{"compound": "TiMnCoGe", "space_group": "F-43m", "method": "HSE06", "calculated max. energy gap near E_F [eV]": 1.211, "calculated occupied-unoccupied gap [eV]": 1.211}